Calculated properties

Task: estimate the DFT (r2SCAN) result for KSbB2O6 [Cc].
Answer: highest LO frequency of the IR-active modes 1499 cm-1

Task: estimate the r²SCAN and r²SCAN+rVV10 result for HgZnSeS [R3m].
Answer: highest LO frequency of the IR-active modes 329 cm-1